Computed values

| formula | symmetry | system | functional | remark | result |
|---|---|---|---|---|---|
| zincblende gallium monoarsenide | F-43m, No. 216 | Zr_Ga, total spin moment of 0 μB in the +1 charge state and 1 μB in the 0 charge state | HISS | - | generalized coordinate change ΔQ, charge states +1/0 1.35 amu^½ Å; largest single-atom relaxation between charge states +1 and 0 0.04 Å |
| wurtzite GaN | P63mc | B on Ga's site next to Li on Ga's site, net spin 1 μB at charge -1 and 0 μB at charge -2 | DFT (r2SCAN) | - | generalized coordinate change ΔQ, charge states -1/-2 1.49 amu^½ Å; largest single-atom relaxation between charge states -1 and -2 0.22 Å |
| ordered Hf0.5Zr0.5O2 | Pc, No. 7 | Fe_Hf, N↑ − N↓ equivalent to 4 μB at q = +2 and 5 μB at q = +1, higher-lying local minimum at q = +2 | DD-r²SCAN | the same atoms are lower as another defect; may be a broken-symmetry spin state; the spin is unsure | generalized coordinate change ΔQ, charge states +2/+1 3.28 amu^½ Å; largest single-atom relaxation between charge states +2 and +1 0.16 Å |
| monoclinic HfO2 | P21/c | C on O's site next to Sn on Hf's site, on the O site with 4 Hf neighbours at a mean 2.20 Å, net spin 2 μB at charge 0 and 1 μB at charge -1, in a metastable form at charge 0 | DD-r²SCAN | one charge is never the lowest (negative U) | generalized coordinate change ΔQ, charge states 0/-1 2.63 amu^½ Å; largest single-atom relaxation between charge states 0 and -1 0.11 Å |
| baddeleyite (zirconium(IV) oxide) | - | Cl_O, on O bonded to 3 Zr at 2.09 Å on average, magnetization 0 μB per cell at charge +1 and 1 μB per cell at charge 0 | DFT (r2SCAN) | - | generalized coordinate change ΔQ, charge states +1/0 1.32 amu^½ Å; largest single-atom relaxation between charge states +1 and 0 0.13 Å |
| β-Ga2O3 | C2/m | Zn on Ga's site, on the Ga site with 4 O neighbours at a mean 1.84 Å, net spin 2 μB at charge +1 and 1 μB at charge 0, in a metastable form at charge 0 | DFT (r2SCAN) | one charge would lose its carrier to a band | generalized coordinate change ΔQ, charge states +1/0 1.92 amu^½ Å; largest single-atom relaxation between charge states +1 and 0 0.15 Å |
| diamond cubic elemental silicon | Fd-3m, No. 227 | Pt_Si–Si_i complex, total spin moment of 1 μB in the +1 charge state and 0 μB in the 0 charge state | HISS | it has rearranged away from the named sites | generalized coordinate change ΔQ, charge states +1/0 2.13 amu^½ Å; largest single-atom relaxation between charge states +1 and 0 0.15 Å |
| H interstitial near the Si(001) interface with SiO2 | - | 2.7 Å deep in the amorphous SiO2 measured from interface #1, number of bonds: 1 to O for charge +1 e, 1 to Si for charge -1 e | hybrid DFT (HSE06) | one site in one model; one charge is only metastable; its depth differs with its charge; this method missed its lab check; includes rebonding | offset ΔQ of the potential energy minima in the configuration coordinate diagram, +1/0 5.2 amu^½ Å |
| ceria (ceric oxide) | - | V_O, total spin moment of 1 μB in the +1 charge state and 2 μB in the 0 charge state | DD-r²SCAN | - | generalized coordinate change ΔQ, charge states +1/0 1.12 amu^½ Å; largest single-atom relaxation between charge states +1 and 0 0.10 Å |
| 4H-SiC | P63mc | As on Si's site next to a vacancy of Si, on the quasi-cubic site of Si and the quasi-cubic site of Si, net spin 2 μB at charge -1 and 1 μB at charge -2 | HISS | the spin is unsure | generalized coordinate change ΔQ, charge states -1/-2 0.79 amu^½ Å; largest single-atom relaxation between charge states -1 and -2 0.08 Å |
| β-trisilicon tetranitride | - | B_Si–C_Si complex, N↑ − N↓ equivalent to 2 μB at q = +1 and 1 μB at q = 0, higher-lying local minimum at q = 0 | hybrid DFT (HSE06) | - | generalized coordinate change ΔQ, charge states +1/0 1.41 amu^½ Å; largest single-atom relaxation between charge states +1 and 0 0.22 Å |
| zinc-blende ZnS | F-43m | Ti on Zn's site, net spin 0 μB at charge +2 and 1 μB at charge +1 | hybrid DFT (HSE06) | - | generalized coordinate change ΔQ, charge states +2/+1 1.95 amu^½ Å; largest single-atom relaxation between charge states +2 and +1 0.09 Å |
| boron nitride | F-43m, No. 216 | V_N, total spin moment of 0 μB in the +1 charge state and 1 μB in the 0 charge state | HISS | - | generalized coordinate change ΔQ, charge states +1/0 1.14 amu^½ Å; largest single-atom relaxation between charge states +1 and 0 0.14 Å |
| wurtzite aluminium nitride | P6_3mc, No. 186 | Ca_Al–H_i complex, total spin moment of 1 μB in the +1 charge state and 0 μB in the 0 charge state | hybrid DFT (HSE06) | - | generalized coordinate change ΔQ, charge states +1/0 1.48 amu^½ Å; largest single-atom relaxation between charge states +1 and 0 0.15 Å |
| O vacancy near the interface between amorphous SiO2 and monolayer MoS2, SiO2 on top | - | 7.3 Å deep in the a-SiO2 layer measured from interface 2, bonded to 2 Si | HSE06+D3(BJ) | one site in one model; one charge is only metastable; this method missed its lab check; includes rebonding | offset ΔQ of the potential energy minima in the configuration coordinate diagram, +1/0 9.7 amu^½ Å |
| wurtzite ZnO | P63mc | Au on Zn's site, net spin 1 μB at charge 0 and 0 μB at charge -1 | HISS | - | generalized coordinate change ΔQ, charge states 0/-1 4.60 amu^½ Å; largest single-atom relaxation between charge states 0 and -1 0.30 Å |
| hexagonal lanthanum sesquioxide | - | Ni_La, total spin moment of 4 μB in the +1 charge state and 3 μB in the 0 charge state | hybrid DFT (HSE06) | the same atoms are lower as another defect | generalized coordinate change ΔQ, charge states +1/0 3.62 amu^½ Å; largest single-atom relaxation between charge states +1 and 0 0.25 Å |
| low quartz (silicon(IV) oxide) | - | N_O–Li_i complex, N↑ − N↓ equivalent to 1 μB at q = -1 and 0 μB at q = -2, higher-lying local minimum at q = -1 | HISS | one charge is never the lowest (negative U); the pair isn't bound at some charges | generalized coordinate change ΔQ, charge states -1/-2 10.73 amu^½ Å; largest single-atom relaxation between charge states -1 and -2 1.25 Å |
| C | Fd-3m | S on C's site next to a vacancy of C, net spin 1 μB at charge -1 and 0 μB at charge -2 | DFT (r2SCAN) | - | generalized coordinate change ΔQ, charge states -1/-2 0.42 amu^½ Å; largest single-atom relaxation between charge states -1 and -2 0.04 Å |
| interstitial C near the interface of amorphous HfO2 on amorphous In3GaZn2O8 | - | 0.9 Å into the amorphous In3GaZn2O8 from interface 2, bonded to 3 O at charge +4, bonded to 1 In + 2 O at charge +2 | hybrid DFT (HSE06) | one site in one model; one charge is only metastable; the glass itself may hold the carrier; includes a wider rearrangement of the stack; not converged with the cell's size; its depth differs with its charge; this method missed its lab check; includes rebonding | offset ΔQ of the potential energy minima in the configuration coordinate diagram, +4/+2 38.2 amu^½ Å |
| sapphire (aluminum(III) oxide) | - | Te_O, N↑ − N↓ equivalent to 1 μB at q = +5 and 0 μB at q = +4, higher-lying local minimum at q = +4 | HISS | it has rearranged away from the named sites; an unsure charge correction | generalized coordinate change ΔQ, charge states +5/+4 2.47 amu^½ Å; largest single-atom relaxation between charge states +5 and +4 0.16 Å |
| zincblende Si0.5Ge0.5 | - | V_Si–O_i complex, atomically ordered alloy, net magnetization 0 μB/cell (q = 0), 1 μB/cell (q = -1) | DD-r²SCAN | the same atoms are lower as another defect | generalized coordinate change ΔQ, charge states 0/-1 2.12 amu^½ Å; largest single-atom relaxation between charge states 0 and -1 0.11 Å |
| disilicon dinitride oxide | Cmc2_1, No. 36 | Cu_Si, total spin moment of 2 μB in the -1 charge state and 1 μB in the -2 charge state | DFT (r2SCAN) | - | generalized coordinate change ΔQ, charge states -1/-2 1.19 amu^½ Å; largest single-atom relaxation between charge states -1 and -2 0.10 Å |
| zincblende gallium monophosphide | F-43m, No. 216 | V_P, total spin moment of 1 μB in the +2 charge state and 0 μB in the +1 charge state | DFT (r2SCAN) | one charge is never the lowest (negative U); one charge would lose its carrier to a band | generalized coordinate change ΔQ, charge states +2/+1 6.56 amu^½ Å; largest single-atom relaxation between charge states +2 and +1 0.51 Å |